First-principles data

crystal & space group & theory & remark & result \\
\hline
rhombohedral PbAsO$_{3}$Br & R-3 & HSE06+D3 & - & volume 17.6 Å³ per atom \\
400 °C-annealed InAs with a GaAs content of 47% and cadmium doping of 10^18.45 cm⁻³ (growth conditions: 500 °C, anion share 0.2, 10^−1 bar hydrogen) & - & VASP (PBEsol) & an upper limit & log10 of the compensating charge per cm³ 12 \\